* SnSi3Ge6 in No. 8: WC (remark: doubtful: it includes the strain energy of another functional's geometry) energy of mixing from SnGe9 and SnSi9 in the Imm2 structure 18.58 meV/atom
* V4Mo3 in No. 166: GGA-PBEsol volume 14 Å³/atom